First-principles data

| crystal | space group | theory | maximum spin magnetic moment on a single atom [Bohr magnetons] |
|---|---|---|---|
| Cu$_2$CoCrO$_4$ | C2/m | PBEsol | 2.346 |